DFT results

crystal, space group, case, expt., functional, remark, result
TiPt3Si3Ge, Pm, uniaxial strain ε = -1% along [010], -, PET-MAD-S 1.6 (machine-learned potential), -, volume 15.5 Å³/atom
cubic perovskite KNiF3, Pm-3m, biaxially strained by +1.5% in the (001) plane, "unstrained KNiF3 (perovskite, Pm-3m): density 3.99 g/cm³", PBE, not the ground state, density 3.735 g/cm³; mean distance to the nearest neighbour 2.210 Å; shortest distance from Ni to its first shell of neighbours 2.016 Å; longest distance from Ni to its first shell of neighbours 2.065 Å; strain normal to the (001) plane -0.907 %